Computed values

formula, symmetry, system, functional, mean atomic volume [Å³/atom]
Si3GeN4SeO, P1, "P1-ordered, unlike-pair fraction 38%", DFT (PBEsol), 13.1
Cu2SbBr, P3m1, at 0.5 gigapascals, DFT-LDA, 22.3
ZrSSe, P-6m2, -, optB88-vdW, 24.1
Ge3Si, P-4m2, -, DFT (PBE), 23.0